{"compound": "BeHF", "space_group": "I212121", "method": "DFT (r2SCAN)", "static dielectric constant": 3.6}
{"compound": "CdBi2HfO6", "space_group": "R3", "system": "at the lattice parameters of MgBi2HfO6", "method": "DFT (PBEsol)", "static dielectric constant": 29.0}
{"compound": "Ca3AlGa2Si2NbO14", "space_group": "C2", "system": "+1% uniaxial deformation along [100], cell otherwise fixed", "method": "DFT (r2SCAN)", "static dielectric constant": 20.5}
{"compound": "CaSc2O4", "space_group": "Cmcm", "method": "DFT (PBEsol)", "static dielectric constant": 22.0}
{"compound": "Li6NO5I", "space_group": "F-43m", "method": "DFT (r2SCAN)", "static dielectric constant": 7.9}
{"compound": "Ba3Ga2O6", "space_group": "I4/mmm", "method": "DFT-LDA", "static dielectric constant": 17.7}
{"compound": "CsNa2RhCl6", "space_group": "R-3", "system": "8 GPa", "method": "DFT (r2SCAN)", "static dielectric constant": 5.0}
{"compound": "BaPbF6", "space_group": "R-3m", "system": "at the lattice parameters of BaSnF6", "method": "DFT (r2SCAN)", "static dielectric constant": 8.3}
{"compound": "Ti3TeO5", "space_group": "P31m", "method": "r2SCAN+D3(BJ)-ATM", "static dielectric constant": 31.5}
{"compound": "ordered GaTa0.5Nb0.5O4", "space_group": "P2", "method": "DFT (r2SCAN)", "static dielectric constant": 23.0}
{"compound": "Cs3AsO4", "space_group": "P63", "system": "on the lattice of Tl3AsO4", "method": "DFT (r2SCAN)", "static dielectric constant": 6.0}
{"compound": "BeTe", "space_group": "P42/mnm", "system": "+2% uniaxial strain along [110]", "method": "r2SCAN+D4", "static dielectric constant": 7.9}